Calculated properties

Task: estimate the r²SCAN result for a free-standing 0.67 nm thick (010) film of NiSi (Pnma) (4 atomic layers, with 3.5 O atoms/nm² adsorbed in an ordered layer on the top face, 300 K, current along [100], by projection on atomic spheres).
Answer: G_ads/G_total (ballistic, adsorbed O) 1.7 %, ballistic conductance projected onto layer 1 from the top (Ni + Si), normalized to the total 23.4 %, ballistic conductance projected onto layer 2 from the top (Ni + Si), normalized to the total 20.8 %, ballistic conductance projected onto layer 3 from the top (Ni + Si), normalized to the total 24.0 % and ballistic conductance projected onto layer 4 from the top (Ni + Si), normalized to the total 30.1 %

Q: What does r²SCAN give for a free-standing 1.09 nm thick (110) film of Ir (Fm-3m) (8 atomic layers, with 9.5 N atoms/nm² adsorbed in an ordered layer on the top face, 300 K, current along [1-10], by projection on atomic spheres) (remark: the adsorbed layer is unstable against desorbing as molecules)?
A: The ballistic conductance projected onto layer 6 from the top, normalized to the total is 11.0 %, the ballistic conductance projected onto layer 7 from the top, normalized to the total is 13.4 % and the ballistic conductance projected onto layer 8 from the top, normalized to the total is 15.9 %.

Task: estimate the r²SCAN result for a free-standing 2.41 nm thick (100) film of CoSi (P2_13) (44 atomic layers, both faces Co/Si-terminated and cut 0.87 Å above the next Co/Si layer, 300 K, current along the more conductive in-plane <100> axis, by projection on atomic spheres) (remark: magnetic here, unlike the bulk, perhaps spuriously; functionals differ widely on its moments).
Answer: ballistic conductance projected onto layer 1 from the top (Co), normalised to the total 3.3 %, ballistic conductance projected onto layer 2 from the top (Si), normalised to the total 0.7 %, ballistic conductance projected onto layer 3 from the top (Si), normalised to the total 1.0 %, ballistic conductance projected onto layer 4 from the top (Co), normalised to the total 7.2 %, ballistic conductance projected onto layer 5 from the top (Co), normalised to the total 4.0 % and ballistic conductance projected onto layer 6 from the top (Si), normalised to the total 0.3 %

Task: estimate the r²SCAN result for a free-standing 0.42 nm thick (111) film of RuSi (Pm-3m) (5 atomic layers, both faces Si-terminated, 300 K, current along [10-1], by projection on atomic spheres).
Answer: ballistic conductance projected onto layer 1 from the top (Si), normalised to the total 7.7 %, ballistic conductance projected onto layer 2 from the top (Ru), normalised to the total 39.3 % and ballistic conductance projected onto layer 3 from the top (Si), normalised to the total 6.0 %

Q: What does r²SCAN give for a free-standing 0.56 nm thick (10-10) film of Pd2Si (P-62m) (7 atomic layers, both faces Pd-terminated and cut 0.34 Å above the next Si layer, 300 K, current along [0001], by projection on atomic spheres)?
A: The ballistic conductance projected onto layer 1 from the top (Pd), normalised to the total is 16.1 %, the ballistic conductance projected onto layer 2 from the top (Si), normalised to the total is 7.1 %, the ballistic conductance projected onto layer 3 from the top (Pd), normalised to the total is 13.6 % and the ballistic conductance projected onto layer 4 from the top (Pd + Si), normalized to the total is 26.5 %.

Q: What does r²SCAN give for a free-standing 2.9 nm thick (110) film of Mo (Im-3m) (13 atomic layers, 300 K, current along [1-1-1], by projection on atomic spheres)?
A: The ballistic conductance projected onto layer 1 from the top, normalized to the total is 12.1 %, the ballistic conductance projected onto layer 2 from the top, normalized to the total is 6.4 %, the ballistic conductance projected onto layer 3 from the top, normalized to the total is 6.9 %, the ballistic conductance projected onto layer 4 from the top, normalized to the total is 7.0 %, the ballistic conductance projected onto layer 5 from the top, normalized to the total is 6.9 % and the ballistic conductance projected onto layer 6 from the top, normalized to the total is 7.2 %.

Q: What does GGA-PBEsol give for a free-standing 2.94 nm thick (100) film of Pt (Fm-3m) (15 atomic layers, 300 K, current along [011], by projection on atomic spheres)?
A: The ballistic conductance projected onto layer 7 from the top, normalized to the total is 6.8 % and the ballistic conductance projected onto layer 8 from the top, normalized to the total is 6.6 %.

Task: estimate the r²SCAN result for a free-standing 0.51 nm thick (111) film of CoSi2 (Fm-3m) (5 atomic layers, both faces Si-terminated and cut 1.53 Å above the next Si layer, 300 K, current along [10-1], by projection on atomic spheres).
Answer: ballistic conductance projected onto layer 1 from the top (Si), normalised to the total 12.9 %, ballistic conductance projected onto layer 2 from the top (Si), normalised to the total 8.2 % and ballistic conductance projected onto layer 3 from the top (Co), normalised to the total 57.6 %

Task: estimate the r²SCAN result for a free-standing 1.33 nm thick (100) film of Rh (Fm-3m) (7 atomic layers, 300 K, current along [011], by projection on atomic spheres).
Answer: ballistic conductance projected onto layer 1 from the top, normalized to the total 16.2 %, ballistic conductance projected onto layer 2 from the top, normalized to the total 13.9 %, ballistic conductance projected onto layer 3 from the top, normalized to the total 12.7 % and ballistic conductance projected onto layer 4 from the top, normalized to the total 14.5 %

Task: estimate the r²SCAN result for a free-standing 0.7 nm thick (110) film of Nb (Im-3m) (3 atomic layers, 300 K, current along [1-1-1], by projection on atomic spheres).
Answer: ballistic conductance projected onto layer 1 from the top, normalized to the total 39.5 % and ballistic conductance projected onto layer 2 from the top, normalized to the total 21.0 %

Q: What does r²SCAN give for a free-standing 1.04 nm thick (100) film of RuAl (Pm-3m) (7 atomic layers, both faces Al-terminated, with 5.6 F atoms/nm² adsorbed in an ordered layer on the top face, 300 K, current along [010], by projection on atomic spheres)?
A: The ballistic conductance projected onto layer 6 from the top (Ru), normalised to the total is 18.8 % and the ballistic conductance projected onto layer 7 from the top (Al), normalised to the total is 1.2 %.

Task: estimate the r²SCAN result for a free-standing 2.9 nm thick (100) film of CuAl2 (I4/mcm) (29 atomic layers, both faces Al-terminated and cut 1.09 Å above the next Al layer, 300 K, current along [001], by projection on atomic spheres).
Answer: ballistic conductance projected onto layer 1 from the top (Al), normalised to the total 2.2 %, ballistic conductance projected onto layer 2 from the top (Al), normalised to the total 2.4 %, ballistic conductance projected onto layer 3 from the top (Cu), normalised to the total 5.7 %, ballistic conductance projected onto layer 4 from the top (Al), normalised to the total 2.1 %, ballistic conductance projected onto layer 5 from the top (Al), normalised to the total 2.4 % and ballistic conductance projected onto layer 6 from the top (Cu), normalised to the total 5.9 %

Task: estimate the r²SCAN result for a free-standing 0.43 nm thick (0001) film of TaN (P-6m2) (3 atomic layers, both faces Ta-terminated, 300 K, current along [11-20], by projection on atomic spheres) (remark: magnetic here, unlike the bulk, perhaps spuriously; functionals differ widely on its moments).
Answer: ballistic conductance projected onto layer 1 from the top (Ta), normalised to the total 48.6 % and ballistic conductance projected onto layer 2 from the top (N), normalised to the total 2.8 %

Q: What does GGA-PBEsol give for a free-standing 1.27 nm diameter [100] nanowire of CoAl (Pm-3m) (32 atoms per repeat, as Al16Co16, 300 K, current along the wire, by projection on atomic spheres)?
A: The fraction of the ballistic conductance carried by undercoordinated atoms is 75.0 %.

Q: What does r²SCAN give for a free-standing 0.78 nm thick (001) film of MoSi2 (I4/mmm) (6 atomic layers, both faces Si-terminated and cut 1.29 Å above the next Mo layer, with 9.7 N atoms/nm² adsorbed in an ordered layer on the top face, 300 K, current along [010], by projection on atomic spheres)?
A: The ballistic conductance projected onto layer 6 from the top (Si), normalised to the total is 10.0 %.

Q: What does r²SCAN give for a free-standing 3.1 nm thick (111) film of Cu (Fm-3m) (15 atomic layers, with 9 F atoms/nm² adsorbed in an ordered layer on the top face, 300 K, current along [10-1], by projection on atomic spheres)?
A: The ballistic conductance projected onto layer 12 from the top, normalized to the total is 6.8 %, the ballistic conductance projected onto layer 13 from the top, normalized to the total is 6.8 %, the ballistic conductance projected onto layer 14 from the top, normalized to the total is 6.6 % and the ballistic conductance projected onto layer 15 from the top, normalized to the total is 6.8 %.

Task: estimate the r²SCAN result for a free-standing 0.74 nm thick (111) film of NiAl (Pm-3m) (9 atomic layers, both faces Al-terminated, with 7.1 Cl atoms/nm² adsorbed in an ordered layer on the top face, 300 K, current along [10-1], by projection on atomic spheres).
Answer: ballistic conductance projected onto layer 6 from the top (Ni), normalised to the total 25.5 %, ballistic conductance projected onto layer 7 from the top (Al), normalised to the total 2.6 %, ballistic conductance projected onto layer 8 from the top (Ni), normalised to the total 18.8 % and ballistic conductance projected onto layer 9 from the top (Al), normalised to the total 3.8 %

Task: estimate the r²SCAN result for a free-standing 0.93 nm thick (111) film of NiSi2 (Fm-3m) (9 atomic layers, both faces Si-terminated and cut 0.78 Å above the next Ni layer, 300 K, current along [10-1], by projection on atomic spheres).
Answer: ballistic conductance projected onto layer 1 from the top (Si), normalised to the total 10.9 %, ballistic conductance projected onto layer 2 from the top (Ni), normalised to the total 23.1 %, ballistic conductance projected onto layer 3 from the top (Si), normalised to the total 3.6 %, ballistic conductance projected onto layer 4 from the top (Si), normalised to the total 4.8 % and ballistic conductance projected onto layer 5 from the top (Ni), normalised to the total 15.1 %

Task: estimate the r²SCAN result for a free-standing 3.02 nm thick (0001) film of MoP (P-6m2) (19 atomic layers, both faces Mo-terminated, 300 K, current along [11-20], by projection on atomic spheres).
Answer: ballistic conductance projected onto layer 1 from the top (Mo), normalised to the total 10.9 %, ballistic conductance projected onto layer 2 from the top (P), normalised to the total 0.4 %, ballistic conductance projected onto layer 3 from the top (Mo), normalised to the total 11.9 %, ballistic conductance projected onto layer 4 from the top (P), normalised to the total 0.6 %, ballistic conductance projected onto layer 5 from the top (Mo), normalised to the total 8.8 % and ballistic conductance projected onto layer 6 from the top (P), normalised to the total 0.6 %

Q: What does r²SCAN give for a free-standing 1.9 nm thick (10-10) film of Os (P63/mmc) (16 atomic layers, both faces Os-terminated and cut 0.79 Å above the next layer, 300 K, current along [1-210], by projection on atomic spheres) (remark: magnetic here, unlike the bulk, perhaps spuriously; functionals differ widely on its moments)?
A: The ballistic conductance projected onto layer 1 from the top, normalized to the total is 9.3 %, the ballistic conductance projected onto layer 2 from the top, normalized to the total is 7.1 %, the ballistic conductance projected onto layer 3 from the top, normalized to the total is 6.7 %, the ballistic conductance projected onto layer 4 from the top, normalized to the total is 5.6 %, the ballistic conductance projected onto layer 5 from the top, normalized to the total is 5.2 % and the ballistic conductance projected onto layer 6 from the top, normalized to the total is 5.9 %.

Q: What does r²SCAN give for a free-standing 1.83 nm thick (111) film of W (Im-3m) (20 atomic layers, 300 K, current along [10-1], by projection on atomic spheres)?
A: The ballistic conductance projected onto layer 1 from the top, normalized to the total is 9.1 %, the ballistic conductance projected onto layer 2 from the top, normalized to the total is 4.8 %, the ballistic conductance projected onto layer 3 from the top, normalized to the total is 7.9 %, the ballistic conductance projected onto layer 4 from the top, normalized to the total is 4.5 %, the ballistic conductance projected onto layer 5 from the top, normalized to the total is 3.3 % and the ballistic conductance projected onto layer 6 from the top, normalized to the total is 4.3 %.

Task: estimate the r²SCAN result for a free-standing 1.77 nm thick (001) film of NbAs (I41md) (12 atomic layers, unlike faces with the top one Nb-terminated, with 8.3 F atoms/nm² adsorbed in an ordered layer on the top face, 300 K, current along the less conductive in-plane <100> axis, by projection on atomic spheres).
Answer: G_ads/G_total (ballistic, adsorbed F) 1.2 %, ballistic conductance projected onto layer 1 from the top (Nb), normalised to the total 18.2 %, ballistic conductance projected onto layer 2 from the top (As), normalised to the total 1.4 %, ballistic conductance projected onto layer 3 from the top (Nb), normalised to the total 13.3 %, ballistic conductance projected onto layer 4 from the top (As), normalised to the total 1.3 % and ballistic conductance projected onto layer 5 from the top (Nb), normalised to the total 8.3 %

Task: estimate the r²SCAN result for a free-standing 0.64 nm thick (100) film of Mo2N (I4_1/amd) (3 atomic layers, 300 K, current along [010], by projection on atomic spheres).
Answer: ballistic conductance projected onto layer 1 from the top (Mo + N), normalized to the total 39.5 % and ballistic conductance projected onto layer 2 from the top (Mo + N), normalized to the total 21.0 %

Task: estimate the r²SCAN result for a free-standing 3.14 nm thick (100) film of IrAl (Pm-3m) (21 atomic layers, both faces Al-terminated, 300 K, current along [010], by projection on atomic spheres) (remark: magnetic here, unlike the bulk, perhaps spuriously).
Answer: ballistic conductance projected onto layer 7 from the top (Al), normalised to the total 0.4 %, ballistic conductance projected onto layer 8 from the top (Ir), normalised to the total 8.7 %, ballistic conductance projected onto layer 9 from the top (Al), normalised to the total 0.4 %, ballistic conductance projected onto layer 10 from the top (Ir), normalised to the total 8.8 % and ballistic conductance projected onto layer 11 from the top (Al), normalised to the total 0.4 %

Q: What does r²SCAN give for a free-standing 1.81 nm thick (111) film of Ta (Im-3m) (19 atomic layers, 300 K, current along [10-1], by projection on atomic spheres) (remark: magnetic here, unlike the bulk, perhaps spuriously; functionals differ widely on its moments)?
A: The ballistic conductance projected onto layer 7 from the top, normalized to the total is 6.5 %, the ballistic conductance projected onto layer 8 from the top, normalized to the total is 6.5 %, the ballistic conductance projected onto layer 9 from the top, normalized to the total is 6.3 % and the ballistic conductance projected onto layer 10 from the top, normalized to the total is 6.6 %.

Q: What does r²SCAN give for a free-standing 0.64 nm thick (001) film of TiSi2 (Fddd) (with a the shortest axis and c the longest, 3 atomic layers, with 5.1 N atoms/nm² adsorbed in an ordered layer on the top face, 300 K, current along [1-10], by projection on atomic spheres)?
A: The G_ads/G_total (ballistic, adsorbed N) is 2.5 %, the ballistic conductance projected onto layer 1 from the top (Ti + Si), normalized to the total is 40.3 %, the ballistic conductance projected onto layer 2 from the top (Ti + Si), normalized to the total is 28.2 % and the ballistic conductance projected onto layer 3 from the top (Ti + Si), normalized to the total is 28.9 %.

Task: estimate the r²SCAN result for a free-standing 1.68 nm diameter [111] nanowire of Al3Sc (Pm-3m) (92 atoms per repeat, as Al69Sc23, 300 K, current along the wire, by projection on atomic spheres) (remark: the k-mesh may miscount a channel).
Answer: fraction of the ballistic conductance carried by undercoordinated atoms 66.0 %

Q: What does r²SCAN give for a free-standing 1 nm diameter [110] nanowire of Al (Fm-3m) (14 atoms per repeat, 300 K, current along the wire, by projection on atomic spheres)?
A: The fraction of the ballistic conductance carried by undercoordinated atoms is 71.0 %.

Q: What does GGA-PBEsol give for a free-standing 1.39 nm thick (0001) film of Co (P6_3/mmc) (7 atomic layers, 300 K, current along [11-20], by projection on atomic spheres)?
A: The ballistic conductance projected onto layer 1 from the top, normalized to the total is 15.9 %, the ballistic conductance projected onto layer 2 from the top, normalized to the total is 11.8 %, the ballistic conductance projected onto layer 3 from the top, normalized to the total is 15.8 % and the ballistic conductance projected onto layer 4 from the top, normalized to the total is 13.1 %.

Task: estimate the r²SCAN result for a free-standing 1.07 nm diameter [100] nanowire of Au (Fm-3m) (21 atoms per repeat, 300 K, current along the wire, by projection on atomic spheres).
Answer: fraction of the ballistic conductance carried by undercoordinated atoms 78.0 %

Task: estimate the r²SCAN result for a free-standing 0.43 nm thick (110) film of Mo3Si (Pm-3n) (5 atomic layers, both faces Si-terminated, 300 K, current along [001], by projection on atomic spheres).
Answer: ballistic conductance projected onto layer 1 from the top (Si), normalised to the total 3.5 %, ballistic conductance projected onto layer 2 from the top (Mo), normalised to the total 29.1 % and ballistic conductance projected onto layer 3 from the top (Mo), normalised to the total 34.8 %

Task: estimate the r²SCAN result for a free-standing 4.97 nm thick (0001) film of WC (P-6m2) (35 atomic layers, both faces W-terminated, 300 K, current along [11-20], by projection on atomic spheres).
Answer: ballistic conductance projected onto layer 7 from the top (W), normalised to the total 3.7 %, ballistic conductance projected onto layer 8 from the top (C), normalised to the total 0.7 %, ballistic conductance projected onto layer 9 from the top (W), normalised to the total 3.9 %, ballistic conductance projected onto layer 10 from the top (C), normalised to the total 0.8 %, ballistic conductance projected onto layer 11 from the top (W), normalised to the total 4.1 % and ballistic conductance projected onto layer 12 from the top (C), normalised to the total 0.9 %